DFT results

When Cs4Sn4Br5Cl7 [Pm] is calculated with PET-OMAD-S+D3(BJ) (machine-learned potential), the formation energy is -1.5 eV per atom.
When TiSnPtS6 [P3m1] is calculated with r2SCAN (remark: doubtful: it includes the strain energy of another functional's geometry), the formation energy is -0.8 eV per atom.